Simulation summary

Compound; Space group; System; Theory; Result
ScI3 (scandium triiodide); P6_3/m; relaxed from P63; SCAN+rVV10; theoretical lowest direct band-gap energy E_dir 2.044 eV
Ta2MnOs; P4/mmm; -; PET-OMat-S (machine-learned potential); "arithmetic mean of the Voigt and Reuss shear moduli 85.48 GPa; E_VRH 230.5 GPa; stiffness matrix element C11 357.8 GPa; stiffness matrix element C12 186.0 GPa; stiffness matrix element C13 208.8 GPa; stiffness matrix element C33 354.6 GPa"
LiLuS2; R-3m; -; DFT-HSE06; theoretical energy gap 2.97 eV
TaWTi2C4; C2/m; -; DFT-PBEsol; "density ρ 10.33 g cm⁻³; ⟨d_NN⟩ 2.159 Å; a 10.19 Å; cell length b 3.066 Å; lattice parameter c 5.312 Å; lattice angle β of the conventional cell 100.0 degrees"
Tm2PdPtSb2; P-4m2; -; DFT-PBEsol; "a 4.608 Å; lattice parameter c 6.520 Å; density ρ 10.59 g cm⁻³; ⟨d_NN⟩ 2.820 Å"
CoPdB2; P2_1/c; +2% uniaxial deformation along [010], cell otherwise fixed; BEEF-vdW; average DOS within approximately ±0.4 eV of the Fermi level 0.487 states/eV per atom
CoPd5; Cmmm; -; DFT-PBEsol; "density ρ 11.69 g cm⁻³; ⟨d_NN⟩ 2.669 Å; a 3.805 Å; cell length b 11.49 Å; lattice parameter c 3.839 Å; mean bond length between the Pd site and its 12 nearest neighbours 2.709 Å"
Co9Cu5; Amm2; +3.6% biaxial strain in the (001) plane; DFT-PBEsol; "average DOS within approximately ±0.4 eV of the Fermi level 1.028 states/eV per atom; near-E_F spin polarization -65.37 %; largest single-site spin moment (m_max) 1.618 μ_B; average of the two in-plane principal stresses (tension taken as positive) 11.18 GPa"